{"formula": "KBaTaO4", "sg": "I4mm, #107", "xc": "r2SCAN", "number of electrons in occupied 2p states per O atom": 5.1, "VBM-referenced center of mass of the occupied O 2p partial DOS [eV]": -1.87}